O12 Te3 W1 (-111) (P-1) by r²SCAN -> E_surf 1.17 J/m²
Sb(BF4)F4 (Cmcm), (130) surface by r2SCAN+rVV10 -> E_surf 0.13 J/m²
F2 H1 K1 O6 Te2 (011) (P-1) by r2SCAN+rVV10 -> E_surf 0.25 J/m²
Mn2 Ru1 V5 (102) (P4/mmm) by r²SCAN -> E_surf 2.86 J/m²
B1 Co2 Fe1 (122) (Pnma) by r²SCAN -> E_surf 2.75 J/m²
C4 Sc1 Ta4 (310) (I4/m) by r²SCAN -> E_surf 2.08 J/m²
C4 Nb1 Ta1 Ti2 (121) (P2/c) by r²SCAN -> E_surf 1.67 J/m²
HfGaAl2 (P4/mmm), (212) surface by r²SCAN -> E_surf 1.20 J/m²
S4 Se4 Tl1 V4 (11-1) (Cm) by r²SCAN -> E_surf 0.23 J/m²
CaMnTeO6 (P312), (10-11) surface by r2SCAN+U (remark: may be polar) -> E_surf 1.17 J/m²
ZrMoC2 (P63/mmc), (20-23) surface by r²SCAN -> E_surf 2.67 J/m²
Cr2 Nb1 O3 (111) (P4/mmm) by r²SCAN -> E_surf 1.43 J/m²